Computed values

Within optB88-vdW, Pd3BaGe (I4mm, No. 107) is found to have a DOS near EF (about ±0.2 eV) of 0.324 states/eV per atom. Within TM, In2Mo2C (P63/mmc, No. 194) is found to have a DOS near EF (about ±0.2 eV) of 0.472 states/eV per atom. Ga2In2MgSr (P-3m1, No. 164) was studied in SCAN, where its DOS near EF (about ±0.2 eV) equals 0.449 states/eV per atom. Mo4W2Nb3 (P-3m1, No. 164) was studied in r2SCAN (remark: doubtful), where its DOS near EF (about ±0.2 eV) equals 0.508 states/eV per atom.